DFT results

## Cs<sub>2</sub>NiBr<sub>5</sub>(100) surface in I4mm, 18.8 Å thin film
DFT-r2SCAN results
maximum atom-resolved spin moment: 0.926 μB

## RbKMnF<sub>6</sub>(110) surface in F-43m, 11.8 Å thin film
DFT-PBEsol results
maximum atom-resolved spin moment: 2.487 μB